Computed values

Q: What does HSE06 ΔSCF give for an O atom (bonded to 3 Al at 1.73 to 2.15 Å; 4.5 Å from the defect's centre; 3.4 Å into the amorphous Al2O3 from the interface) at an O vacancy (charge 0; 2.6 Å into the amorphous Al2O3 from the interface) in a stack of amorphous Al2O3 on β-Ga2O3(-201) (remark: atoms' shifts narrowly missed their lab check; one small model of the interface; the glass has partly ordered)?
A: The core-level O 1s binding-energy shift (relative to the same atom without the defect) is -0.05 eV.

Task: estimate the HSE06 hybrid DFT result for substitutional silver on the aluminum site in wurtzite aluminium nitride (N↑ − N↓ equivalent to 3 μB at q = +1 and 2 μB at q = 0) (remark: such values missed their lab check).
Answer: emission width at 0 K (electron capture at charge +1) 0.45 eV

Q: What does PBE0-D3(BJ)/SMD//B3LYP-D4 with no outer waters give for the aqueous-phase complexation reaction Zr(OH)4(H2O)2 + C9H7NO ⇌ Zr(C9H6NO)(OH)3(H2O) + 2 H2O (ligand, in any protonation state: 8-hydroxyquinolinate) (remark: not checked against measurements, and ωB97M-V/SMD's mean absolute error on binding constants is 9.3 log units)?
A: The log10 of the equilibrium constant at 25 °C is 8.0.

Q: What does rev-vdW-DF2 give for CCHCH2CCCHCHC* dissociation into CCH2CHC* and CCHCHC* on O-precovered Rh(211) (5.6 O/nm²) (surface cell area 1.07 nm²) (remark: this method missed its lab check on clean surfaces' barriers; the surface itself rearranges; the layer rearranges into a higher form than its reference, and a lower one may exist; the barrier may be too high, as the path starts above the reactants' lowest state; the saddle has no imaginary mode on a rigid slab; the search may have missed a lower arrangement of the layer)?
A: The activation barrier from the adsorbed reactant is 1.53 eV.

Q: What does ωB97M(2) with measured sublimation enthalpies and rev-vdW-DF2's formation energy of the solid give for the reaction Ru(tmm)(CO)3(g) + Al(C2H5)3(g) → RuAl(s) + 5/2 CH3CCH(g) + 5/4 C2H4(g) + 3 CO(g) + 3 H2(g) (tmm: trimethylenemethane) (remark: the same calculation in ωB97M-V missed its lab check)?
A: The reaction enthalpy at 298 K is 6.17 eV.

Q: What does r²SCAN ΔSCF on HSE06+D3(BJ) geometries give for an O atom (bonded to 3 Hf at 2.00 to 2.18 Å; 2.4 Å from the defect's centre; 4.1 Å into the amorphous HfO2 from the interface) at an O vacancy (charge +1; spin moment 1 μB; 3.2 Å into the amorphous HfO2 from the interface) in a stack of amorphous HfO2 on monolayer WS2 (remark: atoms' shifts narrowly missed their lab check; one small model of the interface; the mean of any spin-split line)?
A: The core-level O 1s binding-energy shift (relative to the mean line inside the amorphous HfO2 without the defect) is 0.39 eV.

Task: estimate the r2SCAN meta-GGA result for amorphous indium gallium oxide (In:Ga = 1:1 in atomic ratio) with interstitial oxygen (at a site where it rests at charge 0 as a peroxide ion, with O bonded to Ga at 1.89 Å, In at 2.21 Å, and O bonded to In at 2.15 Å, Ga at 2.27 Å, In at 2.37 Å) (remark: a learned potential made the glass; not checked against measurements, and a related check on crystals missed; one site in one model).
Answer: transition level above valence band (0/-2) 0.45 eV

Q: What does r²SCAN+rVV10 give for the etch step (*Si)(*SiH)2Si• + BCl3(g) → (*Si)(*SiH)2SiCl + BCl2(g) (the dangling bond taking Cl from BCl3) on Si(110) surface with each topmost Si atom bonded to one H atom (1.25 nm² surface cell)?
A: The zero-point correction to the activation barrier (from the adsorbed state) is -0.03 eV, the zero-point correction to the transition-state energy (relative to the separated reactants) is -0.03 eV, the zero-point correction to the adsorption energy before reaction is 0.01 eV and the zero-point correction to the reaction energy (from the separated reactants to the separated products) is -0.04 eV.